Computed values

The neutral point defect V_In in In₂P₂Sr (No. 194) was studied in r²SCAN+rVV10, where its vacancy-induced change in total magnetic moment equals 0.00 Bohr magnetons.
Within r²SCAN+rVV10, the neutral point defect V_Cd in Cd₅Hg₂Se₆Te₃Zn₂ (No. 1) is found to have a vacancy-induced change in total magnetic moment of 0.00 Bohr magnetons.
Within r²SCAN, the neutral point defect V_Ir in Ir₁₃Y₅ (No. 187) is found to have a vacancy-induced change in total magnetic moment of 0.00 Bohr magnetons.
The neutral point defect V_Pt in Pt₅SiTa (No. 123) was studied in r²SCAN, where its vacancy-induced change in total magnetic moment equals 0.00 Bohr magnetons.
The neutral point defect v_O in Ba₁₈BiO₄₈V₁₁ (No. 8) was studied in r²SCAN, where its vacancy-induced change in total magnetic moment equals 0.00 Bohr magnetons.
Within HSE, the neutral point defect V_Te in Be₂Te₃Zn (No. 9) is found to have a vacancy-induced change in total magnetic moment of 0.00 Bohr magnetons.
A neutral N vacancy in Ti7MoN8 (Amm2) was studied in r²SCAN, where its vacancy-induced change in total magnetic moment equals 0.00 Bohr magnetons.
Within r²SCAN, the neutral point defect v_Ga in B₂GaVW (No. 59) is found to have a vacancy-induced change in total magnetic moment of 0.00 Bohr magnetons.
The neutral point defect V_Mn in Ga₃MnRu₂ (No. 129) was studied in r²SCAN, where its vacancy-induced change in total magnetic moment equals 3.49 Bohr magnetons.
The neutral point defect V_O in Ag₈Ir₈O₂₇ (No. 115) was studied in r²SCAN, where its vacancy-induced change in total magnetic moment equals 0.00 Bohr magnetons.
Within r²SCAN+rVV10, a neutral Se vacancy in Cd2TeSe (P-4m2) is found to have a vacancy-induced change in total magnetic moment of 0.00 Bohr magnetons.
Within r²SCANh, the neutral point defect V_S in Li₂Mo₃S₄ (No. 1) is found to have a vacancy-induced change in total magnetic moment of 0.00 Bohr magnetons.
Within r²SCAN, the neutral point defect V_O in BiIr₃O₁₁Pb₂ (No. 201) is found to have a vacancy-induced change in total magnetic moment of 0.14 Bohr magnetons.
A neutral N vacancy in LiHf2N3 (P-3m1) was studied in r²SCAN, where its vacancy-induced change in total magnetic moment equals 0.00 Bohr magnetons.
The neutral point defect V_N in N₈YZr₅ (No. 31) was studied in r²SCAN, where its vacancy-induced change in total magnetic moment equals 0.99 Bohr magnetons.
The neutral point defect V_Ga in GaNi₂Pt (No. 123) was studied in GGA-PBEsol, where its vacancy-induced change in total magnetic moment equals 1.35 Bohr magnetons.